When a Ga dangling bond with three N back-bonds and added CH3 near the Si3N4 interface on the polar faces of GaN (0.6 Å into the GaN from interface 1, the Ga face, (0001), of GaN against Si3N4) is calculated with r²SCAN (remark: one site in one model; a metastable level in HSE06; the glass itself may hold the carrier; a lower structure may be missing; the carrier is trapped on other atoms nearby; its depth differs with its charge; the same calculation in HSE06 missed its lab check), the (+1/0) charge transition level above the VBM of GaN is 0.33 eV. We ran HISS on an O vacancy plus H close to the interface between SiO2 and the (1-100) face of GaN (0.7 Å into the amorphous SiO2 from interface 1) (remark: one site in one model; a metastable level in HSE06; the passivant doesn't stay bonded at the defect; its depth differs with its charge; the same calculation in HSE06 missed its lab check) and found that its (+3/+2) charge transition level above the VBM of GaN is 1.24 eV and its (+2/+1) charge transition level above the VBM of GaN is 0.23 eV. When O vacancy close to the GaN(0001)/Al2SiO5 interface (0.8 Å into the amorphous Al2SiO5 from interface 1, the Ga face, (0001), of GaN against Al2SiO5) is calculated with HSE06 (remark: one site in one model; this method missed its lab check), the (+1/0) charge transition level above the VBM of GaN is 2.73 eV. When Ca replacing Ga near the interface between an Al2O3 overlayer and GaN(0001) (3.3 Å into the GaN from interface 1, the Ga face, (0001), of GaN against Al2O3) is calculated with HSE06 (remark: one site in one model; a metastable level; involves a charge at which the stack's own anions bond to each other; this method missed its lab check), the (+1/0) charge transition level above the VBM of GaN is 0.80 eV.